Computed values

r2SCAN with HSE06 band edges predicts that Ni in an interstitial position (Niᵢ) in anatase titanium(IV) oxide in I4₁/amd (at the defect's most favorable μ limit) has an E_f(q = +4, E_F = E_VBM) of -7.60 eV, an E_f(q = +3, E_F = E_VBM) of -6.59 eV and an E_f(q = +2, E_F = E_VBM) of -4.78 eV.
r2SCAN with HSE06 band edges gives Pb on Bi's site in Bi12SiO20 in I23 (in the growth that favours it most) (remark: further charges may be stable) an E_f(q = +1, E_F = E_VBM) of 0.18 eV.
r2SCAN with HSE06 band edges gives Nb at the Hf position (NbHf) in monoclinic Hf₃SnO₈ in P2 (lattice site 1a (0 0 0), growth environment most favourable for its incorporation) (remark: further charges may be stable) an E_f(q = +1, E_F = E_VBM) of -3.41 eV and an E_f(q = 0, E_F = E_VBM) of 0.93 eV.
r2SCAN with HSE06 band edges gives V vacancy in tetragonal scheelite BiVO4 in I41/a (in the growth that favours it most) an E_f(q = +3, E_F = E_VBM) of 2.47 eV and an E_f(q = +2, E_F = E_VBM) of 2.57 eV.
r2SCAN with HSE06 band edges predicts that La at the Ba position (LaBa) in cubic Ba₂CaTeO₆ in Fm3̄m (at the defect's most favorable μ limit) (remark: further charges may be stable) has an E_f(q = +1, E_F = E_VBM) of -2.06 eV.
r2SCAN with HSE06 band edges gives La on Ba's site in Ba2ZnO3 in C2/c (site 8f at 0.24 0.1 0.93, in the growth that favours it most) an E_f(q = +1, E_F = E_VBM) of -2.18 eV.
r2SCAN+rVV10 with HSE06 band edges predicts that Si on Sb's site in SbOF3 in P-1 (site 2i at 0.03 0.03 0.21, in equilibrium with the phases into which the crystal would decompose) (remark: further charges may be stable) has an E_f(q = 0, E_F = E_VBM) of 1.74 eV and an E_f(q = -1, E_F = E_VBM) of 4.37 eV.
r2SCAN+rVV10 with HSE06 band edges gives F on O's site in anti-Ruddlesden-Popper Ca4Sb2O in I4/mmm (in the growth that favours it most) (remark: further charges may be stable) an E_f(q = 0, E_F = E_VBM) of 0.39 eV.
r2SCAN with HSE06 band edges predicts that Se vacancy in FeSe2 in Pa-3 (in the growth that favours it most) has an E_f(q = +2, E_F = E_VBM) of 0.56 eV.
r2SCAN with HSE06 band edges predicts that interstitial Sr in Ba2SrO3 in Immm (in the growth that favours it most) (remark: further charges may be stable) has an E_f(q = +2, E_F = E_VBM) of -1.81 eV and an E_f(q = +1, E_F = E_VBM) of 1.71 eV.
r2SCAN+rVV10 with HSE06 band edges predicts that the Sr self-interstitial (Srᵢ) in rhombohedral SrCa₈As₆ in R3̄ (at the defect's most favorable μ limit) (remark: further charges may be stable) has an E_f(q = +2, E_F = E_VBM) of -1.31 eV, an E_f(q = +1, E_F = E_VBM) of 0.49 eV and an E_f(q = 0, E_F = E_VBM) of 2.48 eV.
r2SCAN with HSE06 band edges gives Al at the Hf position (AlHf) in triclinic CeHf₃O₈ in P1 (lattice site 1a (0.48 0.51 0.95), growth environment most favourable for its incorporation) an E_f(q = 0, E_F = E_VBM) of 2.57 eV and an E_f(q = -1, E_F = E_VBM) of 3.51 eV.